r2SCAN+rVV10 predicts that a surface Ir atom (bonded to 9 Ir, and to Si of the adsorbate; 0.1 Å above the adsorbate-free surface's top heavy atom; one of 2 alike) beside reacted SiH2 (split into SiH (on Ir) and H (on Ir)) on clean Ir(111) surface (surface coverage 0.98 nm⁻²) (remark: other products may be lower) has a shortest bond length Ir-Ir of 2.65 Å, a longest bond length Ir-Ir of 2.86 Å and a bond length Ir-Si (to the adsorbate) of 2.30 Å.